Simulation summary

We ran r2SCAN + harmonic transition-state theory on oxygen vacancy near the Al₂O₃/Si(001) interface (0.2 Å into the amorphous Al2O3 from interface 1, the upper (001) face of Si against Al2O3, total charge 0, reaction: among the atoms of the O vacancy + H2, a step that breaks Si-Si, Al-O, O-Al, O-Al and H-H and forms Si-H, Si-H, Si-H and Al-H) (remark: one path at one site in one model; a more direct path may be much lower; only H's modes are counted; no tunnelling; not checked against measurements) and found that its forward kinetic isotope effect, k_H/k_D, at 125 °C is 2.7, its forward kinetic isotope effect, k_H/k_D, at 400 °C is 2.3, its k_H/k_D for the reverse reaction at 125 °C is 2.3 and its k_H/k_D for the reverse reaction at 400 °C is 1.8.

When SiF* on Mo(110) (surface cell area 1.12 nm²) is calculated with r2SCAN+rVV10//rev-vdW-DF2, the mean energy of formation per adspecies at a surface density of 13.4 nm⁻², relative to HF(g), SiH₄(g) and H₂(g) is -2.28 eV.

When Cl loss from SiCl₂N(CH₃)₂* to give SiClN(CH₃)₂* and Cl* on the Si-terminated (10-11) facet of hexagonal-phase MoSi₂ is calculated with optB88-vdW//rev-vdW-DF2 (remark: the same calculation in rev-vdW-DF2 missed its lab check), the barrier height from the adsorbed reactant to the transition state is 0.35 eV.

We ran r2SCAN on r2SCAN+rVV10 geometries on one CO molecule in amorphous organosilicate dielectric (SiCOH) with a CH₂ bridge fraction of 0.25 (model composition Si₃₂C₁₆O₄₈H₃₂) (lowest-energy site in one cell, centered 2.8 Å from the nearest atom of the pristine glass, shortest contact O–H 2.82 Å) (remark: not checked against measurements; the glass is a bond-switching model) and found that its ΔE_sol (free gas → dissolved state, negative if exothermic) is -0.08 eV.